dimer-reconstructed Si₀.₅Ge₀.₅(100) bearing OH on Si and H on Ge in all dimers, in an alternating left-right pattern along the row, F atom (in F4S, which has no bond to the surface; bonded to S; one of 2 alike) of reacted SF6 (split into F4S (with no bond to the surface) and 2 × F (on Si)), adsorption density 0.82 nm⁻²; r2SCAN+rVV10 (remark: one random arrangement of the alloy; other products may be lower); d(F–S): 1.57 angstrom; height relative to the topmost heavy atom of the surface before adsorption: 2.2 angstrom